Bi1 Cu6 In2 Sb1 [P$\bar{6}$m2] | optPBE-vdW | volume per atom: 19.1 Å^3/atom